Simulation summary

H3O⁺-assisted cleavage of the Ge–O bond by HF in water for the Ge(SiH3)3-OH cluster model of SiGe, associative reaction path, 1 M etchant as a preformed complex, 3 added explicit waters by ωB97M-V/SMD//B3LYP-D4 (remark: this method missed its lab check; the change with temperature is unreliable; rough, as its top isn't a saddle) -> Gibbs energy barrier at 80 °C (largest rise from the reactants or any minimum reached first) 37.2 kJ/mol, log10 of the Eyring rate per bond in s⁻¹ (80 °C, 1 mol/L of preassociated etchant) 7.4